DFT results

optB88-vdW//r²SCAN+rVV10 run on a-HfO₂ with an OH site density of 6.7 sites/nm², reaction O-H* + Hf(MeCp)2Me2 → O-Hf(MeCp)Me2* + MeCpH (Hf(MeCp)2Me2 = dimethylbis(methylcyclopentadienyl)hafnium) at a full inhibitor layer of aniline (bound by aniline + OH* → C6H6N* + H2O; 4.2 per nm²), 1.19 nm² cell (remark: not checked against measurements; crowded by its periodic images; from a constrained structure, not a true saddle; one patch of a glass that a learned potential made) finished: activation barrier relative to the adsorbed state = 6.60 eV
HSE06 (partly with r²SCAN force constants) + T-matrix and Boltzmann transport run on GaN (gallium nitride), substitutional gold impurity at the gallium site (Au(Ga)), charge +1, 3 unpaired electrons, no free-carrier scattering, 1e20 defects/cm³, 300 K, relaxation-time approximation (remark: the same calculation in r2SCAN missed its lab check on dopants that give free carriers; the defect's scattering is probably a little low; leaves out scattering by the defect's spin or reorientation; from a small supercell, whose images affect the defect strongly) finished: frequency below which phonons contribute 50% of κ_L = 3.0 THz, phonon mean free path Λ corresponding to a normalized cumulative thermal conductivity of 50% = 200 nm
ωB97M-V//ωB97X-D3(BJ) run on gas-phase dissociative ionization e⁻ + EtC≡CEt → CH3CH2CCCH2 + CH3⁺ + 2 e⁻, parent molecule: 3-hexyne finished: reaction threshold energy from thermochemistry at 0 K = 13.00 eV
transition-state theory on rev-vdW-DF2//r²SCAN+rVV10 run on bare (110) face of tungsten, reaction Hf(NMe2)4 → Hf(NMe2)3* + NMe2* (Hf(NMe2)4 = tetrakis(dimethylamido)hafnium) at a full inhibitor layer of butyl(dimethylamino)dimethylsilane (bound by SiMe2(nBu)(NMe2) → SiC8H20N* + ½ H2; 2.0 per nm²), 1.48 nm² cell, gas at 10 Pa (remark: not checked against measurements; a product has no bond to the surface, and might desorb; the product can fall back, so it assumes a further step that takes 1 s; with estimated vibrations) finished: lg(r_net / s⁻¹) per site, competing pathways excluded, T = 150 °C = -30.9, lg(r_net / s⁻¹) per site, competing pathways excluded, T = 250 °C = -28.2, lg(r_net / s⁻¹) per site, competing pathways excluded, T = 350 °C = -26.8
r²SCAN run on Pd₂Si (palladium silicide) (space group P-62m, No. 189), freestanding 0.55-nm-thick (0001)-oriented thin film, 3 atomic layers, both faces Pd/Si-terminated and cut 1.75 Å above the next Pd/Si layer finished: relaxed interlayer distance between layers 1 and 2 from the top = 1.653 Å, relaxed interlayer distance between layers 2 and 3 from the top = 1.653 Å
PBE0-D3(BJ)//ωB97X-D3(BJ) run on gas-phase dissociation AlMe2(SH) → AlMe(SH) + CH3 (remark: not checked against measurements) finished: energy required to break the bond at T = 0 K = 3.36 eV
r²SCAN+rVV10 run on amorphous Al2O3 with 7.2 F per nm², surface Al atom (bonded to 4 O and F; 6.3 Å below the adsorbate-free surface's top heavy atom) beside reacted AlMe3 (split into C2H6Al (on F) and CH3 (on Al)), coverage 0.90 per nm² (remark: one small patch, and a learned potential made the glass; the surface is metastable, as it has a lower form; other products may be lower) finished: minimum Al–O bond length = 1.78 Å, largest bond length d(Al–O) = 1.80 Å, internuclear distance of the aluminum-fluorine bond = 2.06 Å
CCSD(T)//ωB97X-D3(BJ) run on reaction MoOCl₄(g) + e⁻ → MoOCl₃(g) + Cl⁻(g) (remark: not checked against measurements; some of this molecule's thresholds have a large triples correction) finished: reaction threshold energy from thermochemistry at 0 K = -1.50 eV
CCSD(T)//PBE0-D3(BJ) run on gas-phase reaction SiF(OMe)3 → SiF(OMe)2 + OMe (remark: not checked against measurements) finished: bond-breaking enthalpy at 298 K = 527.1 kJ/mol
LAK on r²SCAN geometries run on a-InGaZnO (In:Ga:Zn = 3:1:1), In atom (with a share of the trapped electrons; neighbours O at 2.08, 2.26, 2.30 and 2.30 Å; nearest metal Zn at 2.89 Å; 1.92 Å from the defect) at an O vacancy (charge 0; the missing O was bonded to 2 In and 1 Zn; nearest metals In at 1.7 Å, Zn at 1.8 Å, In at 1.9 Å, In at 3.3 Å and Zn at 3.3 Å) (remark: such values missed their lab check, which had only other elements; a learned potential made the glass; it may ionize in a larger cell; includes a lasting rearrangement of the glass) finished: ¹¹⁵In NQCC (C_Q) = -370 MHz, asymmetry η_Q of the quadrupole coupling tensor = 0.51
r²SCAN on HSE06 geometries run on low quartz (silica), substitutional yttrium impurity at the silicon site (Y(Si)), charge 0, spin 1/2, about C1 symmetry, nucleus: O with 1 Si at 1.67 Å and 1 Y at 2.59 Å, with the most spin (remark: in a test radical the isotropic part was over 25% off the all-electron value) finished: isotropic ¹⁷O HFCC = -95.6 MHz, anisotropic ¹⁷O hyperfine coupling constant b (A∥ = a + 2b) = -127 MHz
PBE0-D3(BJ)//ωB97X-D3(BJ) run on the gas-phase dissociation PtBr4 → PtBr3 + Br (remark: not checked against measurements; a ground state's spin is unsure) finished: energy required to break the bond at T = 0 K = 1.67 eV
ωB97M-V//r²SCAN+rVV10 run on (100) facet of δ-ZnCl₂, reaction Zn* + 2 Cl* + HNMe2(g) → Zn vacancy + ZnCl(NMe2)(g) + HCl(g) at a top Zn atom (originally bonded to 4 Cl), 1.82 nm² cell (remark: r2SCAN+rVV10 missed its lab check on which materials etch) finished: overall reaction energy, normalized per atom removed = 3.81 eV
r²SCAN molecular dynamics run on uncovered Pt(111) substrate, one impact of a neutral 6.8 eV Xe atom, incident at 45° from the normal, on a line that passes 0.92 Å from Pt at the top and 1.05 Å from Pt at the top, slab at 0 K, depths below the host's highest atom, negative above it (remark: one trajectory, not a mean) finished: distance from the projectile to the nearest atom at 123.1 fs = 2.12 Å, distance from the projectile to the nearest atom at 140.4 fs = 2.38 Å, distance from the projectile to the nearest atom at 199.7 fs = 3.55 Å, distance from the projectile to the nearest atom at 228.5 fs = 3.72 Å, distance from the projectile to the nearest atom at 257.2 fs = 3.99 Å, distance from the projectile to the nearest atom at 315.1 fs = 4.79 Å
rev-vdW-DF2 run on silicon (100)-(2×1) surface with one NH₂ group and one hydrogen atom per dimer and the groups lined up on one side of the row, band of the symmetric C-H stretch of CH3 bonded to Si (3 modes per cell) at the reacting site after the step N-H* + SiMe3(NMe2) → N-SiMe3* + HNMe2, 1.2 nm² cell (remark: the product may have lower forms) finished: intensity-weighted band centre (harmonic) = 2926 cm-1
r²SCAN+rVV10//rev-vdW-DF2 run on Mo/N-terminated β-Mo₂N(001) with adsorbed MoF₄ (remark: the same calculation in rev-vdW-DF2 missed its lab check; may include the slab's own magnetism) finished: adsorption energy E_ads (negative = bound) = -5.93 eV, formation energy w.r.t. Mo(s) + HF(g) + H₂(g) = -5.94 eV
r²SCAN run on Nb (niobium) (space group Im-3m, No. 229), free-standing [111] NW (diameter 1.24 nm), 19 atoms per repeat finished: fractional coordination loss 1 − ⟨Z⟩/Z_bulk of the ideal cut (neighbors within 3.45 Å) = 23 %, ratio of undercoordinated to total atoms N_uc/N_tot for the ideal bulk truncation = 63 %
LDA run on P42/nmc-phase ZrO₂ with 6.25% La and 3.12% Ti cation substitution, compensated by vacancies on 1.56% of the O sites, stress-free, one quasi-random Zr29La2TiO63 cell (remark: not checked against measurements) finished: mean electronic dielectric constant = 5.55
r²SCAN run on O vacancy in the vicinity of the a-InGa₃Zn₂O₈/a-HfO₂ interface, 2.6 Å into the amorphous InGa3Zn2O8 from interface 2, at a site bonded to 1 Ga + 1 In + 1 Zn (remark: one site in one model; one charge is only metastable; the glass itself may hold the carrier; not converged with the cell's size; a lower structure may be missing; the same calculation in HSE06 missed its lab check) finished: E(+2/+1) − E_V, with E_V of amorphous InGa₃Zn₂O₈ = 2.52 eV, E(+2/0) − E_V, with E_V of amorphous InGa₃Zn₂O₈ = 2.01 eV
r²SCAN+rVV10 run on bare (0001) face of ruthenium, reaction Ru(PhEt)(Et-chd) → Ru(PhEt)* + Et-chd* (Ru(PhEt)(Et-chd) = (1-ethyl-1,4-cyclohexadiene)(ethylbenzene)ruthenium) at a full inhibitor layer of bis(dimethylamino)dimethylsilane (bound by SiMe2(NMe2)2 → SiC6H17N2* + ½ H2; 1.9 per nm²), 1.57 nm² cell (remark: not checked against measurements; a spectator ligand has slipped on or left its metal; the inhibitors move aside, over an unknown barrier) finished: ΔE, separated reactants → adsorbed products = -0.38 eV
CCSD(T)//ωB97X-D3(BJ) run on CCl₂I⁺ formation from gas-phase CCl₃I (e⁻ + CCl₃I → CCl₂I⁺ + Cl + 2e⁻) finished: reaction threshold energy from thermochemistry at 0 K = 10.67 eV
r²SCAN run on Al₃Sc(111)/O-terminated α-quartz SiO₂(0001) coincidence interface with Ti substituted on Al sites, substituting for Al 0.4 Å from the interface plane, one solute atom per 0.87 nm², matched at 3:4 surface cells, rotated by 30°, SiO2 strained by 1.7% and 1.7% (remark: not checked against measurements; an idealized interface, with no sites tried inside the SiO2; the partner has distorted; a lower structure may exist) finished: segregation energy relative to a substitutional site in bulk Al₃Sc (negative = favorable segregation) = -0.65 eV
transition-state theory on HSE06-D3(BJ)//r²SCAN+rVV10 run on a-Ta₂O₅ with an OH site density of 4.7 sites/nm², reaction [C6H5N]H* + Ru(EtCp)2 → [C6H5N]Ru(EtCp)* + EtCpH (Ru(EtCp)2 = bis(ethylcyclopentadienyl)ruthenium) at a full inhibitor layer of aniline (bound by aniline + OH* → C6H6N* + H2O; 3.9 per nm²), less one molecule per cell,, 1.27 nm² cell, gas at 10 Pa (remark: not checked against measurements; crowded by its periodic images; one patch of a glass that a learned potential made; the slab has a lower form; with estimated vibrations) finished: log10 of the surface reaction rate constant relative to the adsorbed state, k in s⁻¹, T = 250 °C = -16.4
rev-vdW-DF2 run on AlN(0001) with three OH and one H₂O per four surface Al atoms (one adsorbate on each), band of the wag of OH2 bonded to Al (the lower in wavenumber of 2 such; one mode per cell), 1.0 nm² cell (remark: the slab has an unscreened polarization field) finished: wave number (harmonic) = 990 cm-1